DFT results

compound & case & method & remark & result \\
\hline
interstitial H in a non-crystalline In-Ga-Mg mixed oxide (In:Ga:Mg = 1:1:1 by moles of metal) & simulation cell of 154 atoms, sample ID 2 & HSE06 + transition-state theory with r2SCAN prefactors & a learned potential made the glass; the activation energy is too high, to judge by measurements on In-Ga-Zn oxides & log₁₀(D / cm² s⁻¹) at 100 °C for E$_F$ = E$_{CBM}$, including trapping at q = -1 -15.1; log₁₀(D / cm² s⁻¹) at 200 °C for E$_F$ = E$_{CBM}$, including trapping at q = -1 -12.5; log₁₀(D / cm² s⁻¹) at 300 °C for E$_F$ = E$_{CBM}$, including trapping at q = -1 -10.8; log₁₀(D / cm² s⁻¹) at 400 °C for E$_F$ = E$_{CBM}$, including trapping at q = -1 -9.7 \\
interstitial H in a non-crystalline In-Ga-Sn mixed oxide (In:Ga:Sn = 4:1:1 by moles of metal) & simulation cell of 155 atoms, sample ID 2 & DD-PBE0 + transition-state theory with r2SCAN prefactors & a learned potential made the glass; the activation energy is too high, to judge by measurements on In-Ga-Zn oxides & log10 of the defect diffusion coefficient in cm²/s for charge state +1 at 100 °C -17.4; log10 of the defect diffusion coefficient in cm²/s for charge state +1 at 200 °C -14.1; log10 of the defect diffusion coefficient in cm²/s for charge state +1 at 300 °C -12.0; log10 of the defect diffusion coefficient in cm²/s for charge state +1 at 400 °C -10.6 \\